| compound | symmetry | functional | result |
|---|---|---|---|
| tetragonal Pt₄Ni | I4/mmm | DFT-LDA | formation energy -0.03 eV per atom |
| cubic Cs₂BiF₆ | Fm3̄m | DFT (PBEsol) | longitudinal speed of sound in a polycrystal 2.006 km/s; transverse speed of sound in a polycrystal 0.995 km/s; elastic Debye temperature 118.3 K |